Computed values

As1 Sr1 [No. 187], neutral vacancy on the Sr sublattice (site 1 of 2), 32-atom cell | r2SCAN meta-GGA | average outward displacement of the defect's nearest neighbors -0.033 Å | largest displacement of a host atom 0.095 Å
Al1 Hf2 Mg1 Ni4 [No. 164] | GGA-PBEsol | lowest ω_opt(Γ) (< 0 if imaginary) 97.87 cm⁻¹